Computed values

Calculations on MnTi2O5 (C2/c) (at 600 K) with r2SCAN+U yield a κ_L of 3.3 W/m-K, a monoisotopic lattice thermal conductivity of 3.3 W/m-K, a κ_L at 100 nm grain size of 2.9 W/m-K, a phonon thermal diffusivity of 0.94 mm²/s, an isochoric heat capacity per unit volume of 3.48 MJ/(m³ K) and a heat-capacity-weighted relative anharmonic linewidth (% of phonon frequency) of 7.0.

With DFT (r2SCAN), we obtain for delafossite AgRhO₂ (T/K = 300) a lattice thermal conductivity κ_L in the a direction of 72 W/m-K, a κ_lat (b axis) of 72 W/m-K and a lattice part of the thermal conductivity along c of 39 W/m-K.

With r2SCAN+rVV10, we obtain for ordered CdSn₀.₅Ge₀.₅As₂ (I4̄, No. 82) (T/K = 600) a lattice thermal conductivity κ_L in the a direction of 3.0 W/m-K, a κ_lat (b axis) of 3.0 W/m-K and a lattice part of the thermal conductivity along c of 2.9 W/m-K.

Calculations on CrVMo₂O₆ (R3, No. 146) (T/K = 300) with r2SCAN+U yield a κ_L of 26 W/m-K, a monoisotopic lattice thermal conductivity of 26 W/m-K, a κ_L at 100 nm grain size of 13 W/m-K, a phonon thermal diffusivity of 9.0 mm²/s, an isochoric heat capacity per unit volume of 2.84 MJ/(m³ K) and a heat-capacity-weighted relative anharmonic linewidth (% of phonon frequency) of 0.77.

With DFT (r2SCAN), we obtain for scheelite-type CaSeO₄ (T/K = 600) a lattice thermal conductivity κ_L in the a direction of 2.5 W/m-K, a κ_lat (b axis) of 2.5 W/m-K and a lattice part of the thermal conductivity along c of 1.9 W/m-K.

Calculations on LiSrSbS₃ (P2₁/c, No. 14) (T/K = 300) with DFT (r2SCAN) yield a lattice thermal conductivity κ_L in the a direction of 1.6 W/m-K, a κ_lat (b axis) of 1.3 W/m-K and a lattice part of the thermal conductivity along c of 1.2 W/m-K.

With DFT (r2SCAN), we obtain for KAl(CO3)2 (R-3) (at 300 K) a κ_L of 5.4 W/m-K, a monoisotopic lattice thermal conductivity of 5.4 W/m-K, a κ_L at 100 nm grain size of 4.2 W/m-K, a phonon thermal diffusivity of 2.5 mm²/s, an isochoric heat capacity per unit volume of 2.18 MJ/(m³ K) and a heat-capacity-weighted relative anharmonic linewidth (% of phonon frequency) of 1.9.

Calculations on Ni₂MnSnO₆ (R3, No. 146) (T/K = 300) with r2SCAN+U yield a lattice thermal conductivity κ_L in the a direction of 16 W/m-K, a κ_lat (b axis) of 16 W/m-K and a lattice part of the thermal conductivity along c of 19 W/m-K.

Calculations on MgInCrO₄ (P4₁22, No. 91) (T/K = 300) with r2SCAN+U yield a κ_L of 25 W/m-K, a monoisotopic lattice thermal conductivity of 25 W/m-K, a κ_L at 100 nm grain size of 11 W/m-K, a phonon thermal diffusivity of 9.1 mm²/s, an isochoric heat capacity per unit volume of 2.72 MJ/(m³ K) and a heat-capacity-weighted relative anharmonic linewidth (% of phonon frequency) of 0.79.

With DFT (r2SCAN), we obtain for Y₆UO₁₂ (R3̄, No. 148) (T/K = 600) a lattice thermal conductivity κ_L in the a direction of 2.5 W/m-K, a κ_lat (b axis) of 2.5 W/m-K and a lattice part of the thermal conductivity along c of 3.0 W/m-K.

Calculations on ZnFeCrO4 (Imma) (at 300 K) with r2SCAN+U yield a κ_L of 27 W/m-K, a monoisotopic lattice thermal conductivity of 27 W/m-K, a κ_L at 100 nm grain size of 10 W/m-K, a phonon thermal diffusivity of 9.0 mm²/s, an isochoric heat capacity per unit volume of 2.96 MJ/(m³ K) and a heat-capacity-weighted relative anharmonic linewidth (% of phonon frequency) of 1.1.

Calculations on PdSe₂O₅ (C2/c, No. 15) (T/K = 600) with r2SCAN+rVV10 yield a κ_L of 1.9 W/m-K, a monoisotopic lattice thermal conductivity of 1.9 W/m-K, a κ_L at 100 nm grain size of 1.7 W/m-K, a phonon thermal diffusivity of 0.72 mm²/s, an isochoric heat capacity per unit volume of 2.66 MJ/(m³ K) and a heat-capacity-weighted relative anharmonic linewidth (% of phonon frequency) of 4.3.